When indium-vacancy-assisted migration of indium-site scandium in InP (indium phosphide) (zinc-blende, 3- charge state) is calculated with RPA+ on r2SCAN's orbitals (remark: this method missed its lab check), the three-dimensional diffusion barrier is 1.60 eV. When the (131) face of monoclinic Sc$_6$AsS$_5$ in C2/m, #12 (Sc$_6$AsS$_5$ termination above Sc$_6$AsS$_5$) is calculated with r2SCAN, the mean in-plane tensile surface stress is 1.9 N/m. We ran HSE06 on substitutional fluorine on the oxygen site ($\mathrm{F_{O}}$) in orthorhombic HfO$_2$ (hafnium oxide) in Pca2$_1$, #29 and found that its (+1/-1) defect level above the top of the valence band is 5.52 eV and its (+1/-1) defect level below the bottom of the conduction band is 0.57 eV. We ran r2SCAN+rVV10 on triclinic Hg$_2$PbCl$_6$ in P-1, #2 and found that its heat of formation is -1.00 eV/atom.